Within HSE06, interstitial H near the interface of SiO2 on Si0.5Ge0.5(001) strained to Si (5.4 Å into the amorphous SiO2 from interface 1, bonded to 1 O at charge +1, bonded to 1 Si at charge -1) (remark: one site in one model; shallow levels aren't counted; its depth differs with its charge) is found to have an equilibrium trap charge state with the Fermi level at E_v of Si0.5Ge0.5 of 1 e and a charge state with the lowest formation energy for E_F at the CBM of Si0.5Ge0.5 of -1 e.